Simulation summary

SnGe (space group P63mc), +0.8% uniaxial strain along [11-20] by DFT (LDA) => frequency of the lowest Γ-point optical mode (negative values denote imaginary frequencies) 39.54 cm⁻¹
CsI6RbSr2 (space group P4/mmm), under 1 GPa pressure by DFT-PBEsol => lattice parameter a 6.211 Å, cell length c 12.42 Å, ρ 4.003 g/cm³, ⟨dNN⟩ 3.361 Å, shortest bond length from Cs to its first coordination sphere 4.392 Å, maximum distance from Cs to its first-shell neighbors 4.406 Å
cubic perovskite rubidium calcium fluoride by DFT-r2SCAN => frequency of the lowest Γ-point optical mode (negative values denote imaginary frequencies) 65.00 cm⁻¹, ⟨ε∞⟩ 2.078, n∞ (orientational average) 1.442, double refraction (ne − no) 0.000
AgLi (space group P4/mmm) by PET-OMat-S (machine-learned potential) => GH 11.89 GPa, Hill-averaged Young's modulus 32.42 GPa, C11 43.24 GPa, C12 37.58 GPa, C13 37.61 GPa, C33 43.32 GPa